First-principles data

Ac1 Al1 Li2 S1 Se3 (space group Cm, No. 8)
functional: PBE0
calculated band gap Eg: 3.76 eV

Be2HgZnTe4 (space group P3m1)
functional: MGGAC
harmonic average of the effective mass of holes over crystal directions: 0.393 m₀

Hg3Zn3S5Se (space group P3m1)
functional: Stillinger-Weber (force field)
volume: 22.9 Å³ per atom

CsPS3 (space group Immm)
functional: HSE06
calculated band gap Eg: 3.05 eV

As1 Be1 Ge1 P1 (space group I212121, No. 24), constrained to the BeSnPAs lattice
functional: MGGAC
calculated lowest direct bandgap: 2.116 eV

Mo8 Nb1 Ta1 (space group Cmmm, No. 65)
functional: HSE12s
electronic density of states near the Fermi level (within about 0.4 eV): 0.379 states/eV per atom
ΔH_mix relative to TaMo4 (I4/mmm) and NbMo4 (I4/mmm): 0.027 meV per atom

In1 Pt2 Sn1 (space group P4/mmm, No. 123)
functional: HSE06
volume: 18.0 Å³ per atom

TaRuCu2 (space group I4/mmm)
functional: SCAN
electronic density of states near the Fermi level (within about 0.2 eV): 0.403 states/eV per atom
mean magnitude of the group velocity on the Fermi surface: 4.353 10⁵ m/s

Bi1 I1 S1 (space group P3m1, No. 156)
functional: AFQMC
cohesive energy per atom: 2.769 eV per atom

Ag1 Ca1 Pd1 Si2 (space group I-4m2, No. 119)
functional: AM05
electronic density of states near the Fermi level (within about 0.2 eV): 0.436 states/eV per atom

Hf1 P2 (space group P4/nmm, No. 129)
functional: r2SCAN
formation energy from the elements: -0.98 eV per atom

Hf1 Ru2 Zr1 (space group P4/mmm, No. 123)
functional: PET-OMat-S (machine-learned potential)
compression modulus: 188 GPa

rock-salt ZnSe
functional: PBEsol
electronic density of states near the Fermi level (within about 0.2 eV): 0.350 states/eV per atom
mean magnitude of the group velocity on the Fermi surface: 4.906 10⁵ m/s

Ag5 Br1 I4 (space group I4/mmm, No. 139)
functional: LDA
harmonic average of the effective mass of holes over crystal directions: 0.494 m₀

In2AlSb3 (space group Cm)
functional: PBEsol
formation energy from the elements: 0.02 eV per atom

Ge1 Mg3 O8 Zn3 (space group C2/m, No. 12)
functional: B3LYP+SOC
calculated lowest direct bandgap: 4.338 eV